DFT results

At the r2SCAN+rVV10//rev-vdW-DF2 level, the reaction Ru(cymene)(chd)* → Ru(cyclo[C(CH(CH2)(CH3))CHCHC(CH3)CHCH])(chd)* + H* on Ru(10-15) precovered with 0.6 cymene per nm² (1.69 nm² cell, chd: 1,3-cyclohexadiene, cymene: p-cymene) (remark: the same calculation in rev-vdW-DF2 missed its lab check on clean surfaces' barriers; the search may have missed a lower arrangement of the layer) shows an ETS relative to the gas-phase reactant of -5.21 eV and a ΔΔE_TS (covered − clean, each vs. gas phase) of 0.53 eV.